First-principles data

According to the study of doping limits (r2SCAN+rVV10, against HSE06's band edges), cubic Cd3Te4Zn (space group P-43m, #215) has an n-type pinning energy below the CBM of -0.09 eV and a p-type dopability limit above the valence band edge of -0.34 eV.